Simulation summary

DFT-r2SCAN run on Sr3GaRhO6 in R-3c finished: nearest neighbours (Rh–O) = 2.04 Å, nearest neighbours (Ga–O) = 2.07 Å, nearest neighbours (Sr–O) = 2.47 Å
r2SCAN+rVV10 run on Rb3ErSc2S6 in C2/m finished: nearest neighbours (Sc–S) = 2.63 Å, nearest neighbours (Er–S) = 2.71 Å, nearest neighbours (Rb–S) = 3.22 Å